formula	space group	system	method	remark	result
WTaSe₂S₂	P6̄m2	superlattice period 2 + 2	PBE+D3(BJ)	-	volume per atom 19 Å^3/atom
NiCoFe₂B₄	Pmm2	superlattice period 1 + 1	WC	doubtful: the average over energy may be far from the value at the Fermi level itself, and can even change the other way	electronic density of states near the Fermi level (within about 0.4 eV) 0.498 states/eV per atom; spin polarisation of the electronic states near the Fermi level -9.09 %
InS	-	sheet	MS2	-	calculated VBM–CBM gap 2.2 eV
CoNiSi2Ge2	P4/mmm	2 + 2 superlattice	PET-OMat-S (machine-learned potential)	-	formation energy from the elements -0.3 eV atom⁻¹